Simulation summary

RPBE on rescaled rev-vdW-DF2 geometries gives a single Mg-for-Al substitution in the terminating Al plane of NiAl(100) (remark: the same calculation in rev-vdW-DF2 missed its lab check on pure metals) a segregation energy ΔE_seg referenced to a like site 5.7 Å beneath the surface (negative values favour this site) of -1.17 eV.

r2SCAN+rVV10 on rescaled rev-vdW-DF2 geometries predicts that substitutional Nb on one Si site 2.7 Å below the Si-terminated IrSi(011) surface (axes chosen so that b < a < c) (remark: the same calculation in rev-vdW-DF2 missed its lab check on pure metals; a whole plane shifted sideways, so it may depend on the slab's size; reference state: a whole plane shifted sideways, so it may depend on the slab's size) has a segregation energy ΔE_seg referenced to a like site 4.5 Å beneath the surface (negative values favour this site) of -0.39 eV.